Simulation summary

[r2SCAN+rVV10] orthorhombic Ni₂Y₂I in Cmcm (remark: the magnetic order is undecided): maximum local magnetic moment = 0.12 Bohr magnetons, μ_0M_s = 0.00 T, absolute value of the spin polarization at EF = 0.0 %, min(E_non-FM) − EFM = 0.0 meV per magnetic atom
[r²SCAN] trigonal copper antimony diselenide (CuSbSe₂) in P3m1: ρ = 6.06 g/cm^3, energy relative to competing phases = 50 meV/atom, cohesive energy (E_coh) = 3.07 eV/atom
[HSE] K2Na2CdP2 in R-3m: calculated minimum vertical gap between the valence and conduction bands = 1.66 eV
[r2SCAN+rVV10] Sr2Lu3As3 in I4/mmm: calculated band gap Eg = 0.00 eV
[r²SCAN] monoclinic BaH₄O₆ in C2/c: formation enthalpy = -0.95 eV/atom
[phonons alone in PBEsol, at 300 K] CsCl-type PdCa in Pm3̄m: electron λ_mfp(300 K) = 22.1 nm
[GGA-PBE] hexagonal NiLiN in P6̄m2: magnetic moment = 0.00 Bohr magnetons per atom
[a switching path (energies and Berry phases in r2SCAN+rVV10)] wurtzstannite copper cadmium germanium sulfide: intrinsic coercive field = 46.7 MV/cm
[r²SCAN] rhombohedral InTlPd₃S₂ in R3̄m: r2SCAN resistivity of a square wire of width 8 nm at room temperature = 85.9 micro-ohm cm
[PET-MAD, harmonic (on a structure that the potential relaxed and DFT didn't)] hexagonal IrLaSiH₂ in P6₃/mmc, element: H: lowest Γ-point optical phonon frequency from a machine-learned potential (negative if imaginary) = 70 cm-1, ω_max(Γ) (MLIP, no LO-TO splitting) = 1826 cm-1, lowest vibrational wavenumber among modes that double the unit cell (machine-learned force field, negative when imaginary) = 40 cm-1, wavenumber of the largest imaginary mode from a machine-learned force field (written as negative, 0 if absent) = 0 cm-1, highest phonon wavenumber calculated with a machine-learning force field = 1829 cm-1, mean phonon frequency ⟨ω⟩ (MLIP) = 523 cm-1
[r²SCAN] cubic IrSc₂Li in Fm3̄m: volume per atom = 17.3 Å3/atom
[strained cells' levels (r2SCAN, without spin-orbit coupling)] AgBI4 in I-4, temperature: 300, bands: hse06, carriers: holes, doping: 19: deformation potential E_def of the valence band = 1.5 eV